Calculated properties

- wurtzite GaN in P63mc, Ru on Ga's site, charge +2, spin 1/2, about Cs symmetry, nucleus: N with 1 Ru at 1.93 Å and 3 Ga at 2.02 to 2.03 Å, 1.93 Å from the atom with the most spin: hybrid DFT (HSE06) nitrogen-14 hyperfine interaction tensor eigenvalue closest to zero -2.97 MHz, ¹⁴N A-tensor eigenvalue of intermediate magnitude -4.23 MHz, largest-magnitude principal value of the ¹⁴N hyperfine tensor 8.96 MHz, core-polarization contribution to the ¹⁴N isotropic hyperfine coupling constant -2.88 MHz
- amorphous In-Ga-Zn oxide (In:Ga:Zn = 1:4:1), In atom (with a share of the trapped electrons; neighbours O at 2.11, 2.17, 2.24, 2.46 and 2.46 Å; nearest metal Ga at 2.56 Å; 2.75 Å from the defect) at interstitial H (charge -1; as a hydroxyl; nearest metals In at 2.4 Å, Ga at 2.5 Å, Ga at 2.7 Å, In at 2.8 Å and In at 2.8 Å): LAK ΔSCF on r2SCAN geometries (remark: not checked against measurements; a learned potential made the glass; metals trap two of the electrons, and in HSE06 such forms are almost never as stable as charge +1; includes a lasting rearrangement of the glass; without the cell's charged background, about 0.2 eV higher per unit of positive charge) ΔBE(In 3d) relative to the In mean in the defect-free film -0.43 eV